Calculated properties

Ca₄AsSbO (space group I4mm, No. 107) ((100) in-plane biaxial strain of -0.8%) was studied in MACE-MPA-0 (machine-learned potential), where its E_strained − E_unstrained equals 0.938 meV atom⁻¹ and its average of the two in-plane principal stresses (tension taken as positive) equals -0.763 GPa.

LiCuGa₂Se₄ (space group I4̄2m, No. 121) (-0.5% axial strain in the [100] direction) was studied in BEEF-vdW, where its E_strained − E_unstrained equals 0.073 meV atom⁻¹ and its σ (uniaxial, tension positive) equals -0.197 GPa.

Ca2LaTaO6 (space group R-3) (-0.8% biaxial strain in the (0001) plane) was studied in r2SCAN+rVV10, where its E_strained − E_unstrained equals 1.867 meV atom⁻¹ and its average of the two in-plane principal stresses (tension taken as positive) equals -2.607 GPa.

Al6Si5 (space group R-3c) (-0.8% biaxial strain in the (0001) plane) was studied in MS-B86bl, where its E_strained − E_unstrained equals 1.307 meV atom⁻¹ and its average of the two in-plane principal stresses (tension taken as positive) equals -1.343 GPa.

Within r2SCAN, RuIn₃ (space group P4₂/mnm, No. 136) (+3.6% shear, axes [001] and [110]) is found to have an E_strained − E_unstrained of 5.988 meV atom⁻¹ and a tangential stress of 2.367 GPa.

Within SevenNet-l3i5 (machine-learned potential), BaWF₆ (space group Fm3̄m, No. 225) (+2% uniaxial deformation along [001], cell otherwise fixed) is found to have an E_strained − E_unstrained of 3.048 meV atom⁻¹ and a σ (uniaxial, tension positive) of 1.880 GPa.

K2BaSnI6 (space group R3) (-0.8% uniaxial strain along [11-20]) was studied in PBEsol, where its E_strained − E_unstrained equals 0.081 meV atom⁻¹ and its σ (uniaxial, tension positive) equals -0.068 GPa.

Within PBEsol, ScGaAl₂N₄ (space group Cmmm, No. 65) (-1.2% axial strain in the [100] direction) is found to have an E_strained − E_unstrained of 1.726 meV atom⁻¹ and a σ (uniaxial, tension positive) of -4.901 GPa.